First-principles data

Within PBE0, an interstitial F atom paired with Hf-site Sn (Fᵢ–Sn_Hf) in m-HfO₂ (remark: Sn_Hf–F_i(+1) can rearrange into a lower defect; Sn_Hf–F_i(+1) is lower with its parts further apart; Sn_Hf–F_i can rearrange into a lower defect; F_i(+1) can rearrange into a lower defect; F_i can rearrange into a lower defect) is found to have a binding energy for (Sn_Hf-Fᵢ)⁺ from Sn_Hf⁰ + Fᵢ⁺ (positive = bound) of 0.05 eV.